Computed values

hexagonal AgRbSe in #194 | HLE16 | harmonic average of the effective mass of holes over crystal directions: 0.394 mₑ
orthorhombic Sn<sub>2</sub>Ca<sub>2</sub>SrBa in #31 | LDA (remark: doubtful: the gap is so narrow that the bands may be inverted) | harmonic average of the effective mass of holes over crystal directions: 0.353 mₑ
monoclinic ZnMgSe<sub>2</sub> in #8 | HSE06 | harmonic average of the effective mass of holes over crystal directions: 0.405 mₑ | G<sub>VRH</sub>: 22.02 GPa | isotropic Young's modulus in the Voigt–Reuss–Hill (VRH) scheme: 58.29 GPa | maximum phonon frequency at Γ (simulation cell): 301.2 cm⁻¹ | Poisson's ratio (Hill): 0.323 | polycrystalline longitudinal sound velocity: 4.505 km/s
trigonal Zn<sub>8</sub>Se<sub>5</sub>Te<sub>3</sub> in #156 | r2SCAN | harmonic average of the effective mass of holes over crystal directions: 0.338 mₑ
orthorhombic Cs<sub>3</sub>H<sub>2</sub>F in #71 | LDA | harmonic average of the effective mass of holes over crystal directions: 1.043 mₑ
trigonal YCu<sub>2</sub>ScO<sub>4</sub> in #164 | LDA (remark: doubtful) | harmonic average of the effective mass of holes over crystal directions: 1.766 mₑ
NaGeNO in Pmmn | PBEsol (remark: doubtful) | harmonic average of the effective mass of holes over crystal directions: 0.660 mₑ
BaTa2S6 in P-31m | PBEsol (remark: doubtful) | harmonic average of the effective mass of holes over crystal directions: 0.599 mₑ
trigonal SrH<sub>2</sub>CdO<sub>2</sub>Cl<sub>2</sub> in #156 | r2SCAN (remark: doubtful) | harmonic average of the effective mass of holes over crystal directions: 3.071 mₑ
tetragonal In<sub>4</sub>NPAs<sub>2</sub> in #82 | TASK | harmonic average of the effective mass of holes over crystal directions: 0.081 mₑ
tetragonal Mg<sub>5</sub>STe<sub>4</sub> in #119 | rMGGAC | harmonic average of the effective mass of holes over crystal directions: 0.617 mₑ
rhombohedral BiRbSTe in #160 | PBEsol (remark: doubtful) | harmonic average of the effective mass of holes over crystal directions: 0.845 mₑ
orthorhombic V<sub>2</sub>BiTaO<sub>10</sub> in #38 | TASK (remark: doubtful) | harmonic average of the effective mass of holes over crystal directions: 0.808 mₑ
Mg2CdTeSe2 in Cc | PBEsol (remark: doubtful) | harmonic average of the effective mass of holes over crystal directions: 0.379 mₑ
monoclinic AlGa<sub>2</sub>PAs<sub>2</sub> in #8 | LDA | harmonic average of the effective mass of holes over crystal directions: 0.190 mₑ
F6 Rh1 Y1 in No. 148 | r2SCAN (remark: doubtful) | harmonic average of the effective mass of holes over crystal directions: 4.802 mₑ
cubic AlIrTaLi in #216 | LDA | harmonic average of the effective mass of holes over crystal directions: 0.249 mₑ | G<sub>VRH</sub>: 109.0 GPa | isotropic Young's modulus in the Voigt–Reuss–Hill (VRH) scheme: 276.6 GPa | elastic tensor component C<sub>11</sub>: 290.6 GPa | elastic tensor component C<sub>12</sub>: 154.8 GPa
rhombohedral SnSc<sub>2</sub>MgO<sub>6</sub> in #146 | AM05 (remark: doubtful) | harmonic average of the effective mass of holes over crystal directions: 4.067 mₑ
rhombohedral CaBiSbTiO<sub>6</sub> in #146 | rev-vdW-DF2+U | harmonic average of the effective mass of holes over crystal directions: 3.499 mₑ
monoclinic ZnBe<sub>2</sub>MgSe<sub>2</sub>S<sub>2</sub> in #3 | PBEsol | harmonic average of the effective mass of holes over crystal directions: 0.462 mₑ | G<sub>VRH</sub>: 33.87 GPa | isotropic Young's modulus in the Voigt–Reuss–Hill (VRH) scheme: 87.84 GPa | maximum phonon frequency at Γ (simulation cell): 535.7 cm⁻¹ | formation energy referenced to the P-42m phases of MgBe<sub>2</sub>ZnSe<sub>4</sub> and MgBe<sub>2</sub>ZnS<sub>4</sub>: 9.592 meV/atom | Poisson's ratio (Hill): 0.297
WMo2S5Se in P3m1 | PBEsol | harmonic average of the effective mass of holes over crystal directions: 0.873 mₑ
trigonal Al<sub>2</sub>AsSb in #156 | LDA | harmonic average of the effective mass of holes over crystal directions: 0.234 mₑ | G<sub>VRH</sub>: 33.63 GPa | isotropic Young's modulus in the Voigt–Reuss–Hill (VRH) scheme: 85.90 GPa | elastic tensor component C<sub>11</sub>: 113.2 GPa | elastic tensor component C<sub>12</sub>: 43.74 GPa
trigonal LiScSe<sub>2</sub> in #164 | PBEsol | harmonic average of the effective mass of holes over crystal directions: 0.348 mₑ | G<sub>VRH</sub>: 34.33 GPa | isotropic Young's modulus in the Voigt–Reuss–Hill (VRH) scheme: 83.44 GPa | elastic tensor component C<sub>11</sub>: 111.7 GPa | elastic tensor component C<sub>12</sub>: 33.91 GPa
monoclinic Pt<sub>3</sub>SnO<sub>8</sub> in #12 | MVS | harmonic average of the effective mass of holes over crystal directions: 2.270 mₑ